Simulation summary

crystal & case & theory & remark & result \\
\hline
Cu(iPr-amd) adsorbed on Al-terminated θ-CuAl2(001) precovered with 2.7 CH3CH(CH2)CH3 per nm² & 1.83 nm² cell, iPr-amd: N,N'-diisopropylacetamidinate & RPBE//rev-vdW-DF2 & the same calculation in rev-vdW-DF2 missed its lab check on clean surfaces; the surface itself rearranges; the layer rearranges into a lower form than its reference; the search may have missed a lower arrangement of the layer & binding energy to the surface (negative if bound) -1.84 eV; adsorption energy difference from the bare surface (positive if weaker) 1.04 eV \\
aniline adsorbed on fluorinated hexagonal La2O3(0001), with 15.0 F per nm² & coverage 0.83 per nm², intact & RPBE-D3//r2SCAN+rVV10 & not checked against measurements; one of several forms of this termination; the surface is metastable, as it has a lower form & ΔE$_{ads}$ (negative means binding) -1.02 eV \\
Si$_{2}$H$_{6}$_ad on the Si termination of tetragonal MoSi$_{2}$(112) already bearing Cl adatoms at an areal density of 8.1 nm⁻² & 1.24 nm² cell & rev-vdW-DF2 & this method missed its lab check on clean surfaces; the surface itself rearranges; the layer has a lower arrangement that the search missed; may include a further rebuilding of the surface & binding energy to the surface (negative if bound) -0.37 eV; adsorption energy difference from the bare surface (positive if weaker) 0.02 eV \\
octafluorocyclobutane adsorbed on Si(100)-(2×1), with one NH2 and one H on each dimer, and every NH2 on the same side of the row & coverage 0.85 per nm², intact & HSE06-D3//r2SCAN+rVV10 & not checked against measurements & ΔE$_{ads}$ (negative means binding) -0.24 eV \\
AlH(CH3)2 adsorbed on Al/Sc-terminated Al3Sc(111) precovered with 2.5 (MeCp) per nm² & 2.03 nm² cell & RPBE//rev-vdW-DF2 & the same calculation in rev-vdW-DF2 missed its lab check on clean surfaces; the surface itself rearranges; the layer rearranges into a higher form than its reference, and a lower one may exist; may include a further rebuilding of the surface & binding energy to the surface (negative if bound) 0.05 eV \\
NH$_{3}$ on the (321) surface of molybdenum precovered with 7.2 chlorine atoms per nm² & 1.11 nm² cell & optB88-vdW//rev-vdW-DF2 & the same calculation in rev-vdW-DF2 missed its lab check on clean surfaces & binding energy to the surface (negative if bound) -1.20 eV; adsorption energy difference from the bare surface (positive if weaker) -0.01 eV \\
CH$_{3}$NCH$_{2}$ on the Si-terminated (110) surface of Mo$_{3}$Si precovered with 11.8 O/nm² & 1.35 nm² cell & rev-vdW-DF2 & this method missed its lab check on clean surfaces; the surface itself rearranges; the layer rearranges into a higher form than its reference, and a lower one may exist; the layer has a lower arrangement that the search missed & binding energy to the surface (negative if bound) -2.35 eV \\
PF$_{3}$-precovered Ir(111) (2.9 PF$_{3}$ per nm²) with adsorbed H$_{2}$O$_{2}$ & 1.03 nm² cell & RPBE//rev-vdW-DF2 & the same calculation in rev-vdW-DF2 missed its lab check on clean surfaces & binding energy to the surface (negative if bound) -0.04 eV; adsorption energy difference from the bare surface (positive if weaker) 0.03 eV \\
SiH$_{3}$Cl on the Si-terminated (111) surface of CoSi$_{2}$ precovered with 9.9 Cl/nm² & 1.12 nm² cell & optB88-vdW//rev-vdW-DF2 & the same calculation in rev-vdW-DF2 missed its lab check on clean surfaces; the surface itself rearranges; the layer has a lower arrangement that the search missed; may include a further rebuilding of the surface & binding energy to the surface (negative if bound) -0.35 eV; adsorption energy difference from the bare surface (positive if weaker) 0.01 eV \\
Ti(OiPr)4 adsorbed on hydroxylated bixbyite In2O3(111), with 3.4 bridging OH per nm² & coverage 0.56 per nm², intact & RPBE-D3//r2SCAN+rVV10 & not checked against measurements & ΔE$_{ads}$ (negative means binding) -1.62 eV \\
pyridine adsorbed on bare InAs(110) & coverage 0.64 per nm², intact & ωB97M-V//r2SCAN+rVV10 & the same calculation in r2SCAN+rVV10 missed its lab check & ΔE$_{ads}$ (negative means binding) -1.30 eV \\
Hf(NMe2)4 on the clean Nb(110) surface & coverage 0.81 per nm², intact & r2SCAN+rVV10 & this method missed its lab check & ΔE$_{ads}$ (negative means binding) -3.18 eV \\